Computed values

BeZn₃S₄ [P-43m, no. 215] (+1.6% uniaxial strain parallel to [001]) was studied in r²SCAN+D3(BJ), where its lowest optical phonon at the zone centre (negative if imaginary) equals 96.45 cm⁻¹, its mean electronic relative permittivity equals 5.327, its long-wavelength refractive index (mean over directions) equals 2.308 and its birefringence (extraordinary less ordinary index) equals 0.016.

Y2CuAu [Fm-3m] (on the lattice of Y2CuGa) was studied in r²SCAN, where its mean distance to the nearest neighbour equals 3.056 Å and its mean distance from the Au site to its 8 nearest neighbours equals 3.056 Å.

WTa5C6 [C222] was studied in GGA-PBEsol, where its lowest optical phonon at the zone centre (negative if imaginary) equals 68.58 cm⁻¹.

Within AM05, VTiCN [R3m, no. 160] is found to have a density of states within about 0.2 eV of the Fermi level of 0.409 states/eV per atom and a mean Fermi velocity of 4.391 10⁵ m/s.

Zr₂RuZn [P4/mmm, no. 123] was studied in HSE06 (remark: doubtful), where its mean Fermi velocity equals 4.197 10⁵ m/s.

In₃Ga₂B₂As₇ [R3m, no. 160] was studied in PET-OMAD-S (machine-learned potential), where its energy of formation equals 0.07 eV per atom.

Al₄AsSb₃ [Amm2, no. 38] was studied in MS-PBEl, where its volume equals 28.3 Å³ per atom.

Within r²SCAN, CaPbN2 [I-42d] is found to have a calculated smallest direct gap of 0.789 eV.

Within vdW-DF2, Au₂ZnSiS₄ [Pmn2₁, no. 31] is found to have a calculated band gap of 0.95 eV.

Mo₃IrPt₂ [P4/mmm, no. 123] was studied in r²SCAN, where its density of states within about 0.2 eV of the Fermi level equals 0.720 states/eV per atom, its Drude plasma energy (mean over directions) equals 5.969 eV, its Drude plasma energy (in the basal plane) equals 6.656 eV, its Drude plasma energy (along c) equals 4.278 eV, its resistivity times mean free path, ρλ (mean over directions) equals 8.924 10⁻¹⁶ Ω m² and its resistivity times mean free path, ρλ (in the basal plane) equals 6.989 10⁻¹⁶ Ω m².

Within r²SCAN, In₅Zn [Cmmm, no. 65] is found to have a density of 7.238 g/cm³, a mean distance to the nearest neighbour of 3.055 Å, a lattice constant a of 5.036 Å, a lattice constant b of 13.27 Å, a lattice constant c of 4.391 Å and a mean distance from the Zn site to its 12 nearest neighbours of 3.228 Å.

Within AM05, AgYZn₄ [P6/mmm, no. 191] is found to have an energy of formation of -0.26 eV per atom.

Within optPBE-vdW, GaBP₂ [P-4m2, no. 115] (-1% uniaxial strain parallel to [001]) is found to have an energy relative to the unstrained cell of 0.921 meV/atom and a uniaxial stress, positive in tension of -1.796 GPa.

Within PET-OMAD-S (machine-learned potential), SnSiO₄ [Cmmm, no. 65] (remark: without LO-TO splitting) is found to have a top optical phonon of 822 cm⁻¹.

Within r²SCAN+D4, MgBe₂SeS₂ [Cc, no. 9] is found to have a mean electronic relative permittivity of 4.751 and a long-wavelength refractive index (mean over directions) of 2.180.

Li₂TlGaTe₄ [I-4, no. 82] (+2% uniaxial strain parallel to [001]) was studied in GGA-PBEsol (remark: without LO-TO splitting), where its top optical phonon equals 345 cm⁻¹.